DFT results

α-cristobalite SiO2(101) with 4.9 NH2 per nm², reaction N-H* + HfCl4 → N-HfCl3* + HCl (first ligand exchange), 1.63 nm² cell
functional: r²SCAN+rVV10
remark: this method missed its lab check on barriers; the surface is metastable, as it has a lower form
activation barrier (from the adsorbed state): 1.18 eV
transition-state energy (relative to the separated reactants): -0.54 eV
reverse barrier (from the adsorbed products): 0.05 eV
overall barrier (largest rise from any state to a later one, desorption included): 1.45 eV

otherwise H-passivated Si(001)-2×1 surface, reaction AsH2* + H* → AsH* + H2(g) (elimination from an adsorbed fragment; the group's H leaves with the other site's H, and its As atom bonds to that site) at the two atoms of one dimer (Si-AsH2 and Si-H), cell cross-section 2.36 nm² parallel to the surface
functional: RPBE//r²SCAN+rVV10
remark: not checked against measurements; a structure isn't fully relaxed
activation barrier: 2.28 eV
reverse barrier (from the adsorbed products): 1.44 eV

amorphous Si₃N₄ surface with 4.3 NH₂ nm⁻² and 4.3 NH nm⁻², reaction NH2* + BuSH → SBu* + NH3 (BuSH = butanethiol), cell footprint 1.16 nm²
functional: rev-vdW-DF2//r²SCAN+rVV10
remark: r2SCAN+rVV10 missed its lab check on barriers; its edge-sharing tetrahedra may be unusually reactive; one patch of a glass that a learned potential made; the slab has a lower form
activation barrier (from the adsorbed state): 0.96 eV
transition-state energy (relative to the separated reactants): 0.25 eV

otherwise clean Si₀.₅Ge₀.₅(001)-2×1 with its in-plane lattice constant fixed to that of Si (strain −2.0%), reaction PH2* → PH* + H* (decomposition of an adsorbed fragment; the group's H moves to a surface Si atom that is two bonds from its site, and its P atom bonds to a surface Ge atom that is two bonds from its site) at the two atoms of one dimer (Si-PH2 and Si-H), cell cross-section 2.36 nm² parallel to the surface
functional: r²SCAN+rVV10
remark: this method missed its lab check on barriers; a state with two lone dangling bonds may have a lower, spin-polarized form; one random arrangement of the alloy; the reference surface relaxed to a lower form
activation barrier: 0.89 eV
reverse barrier: 0.81 eV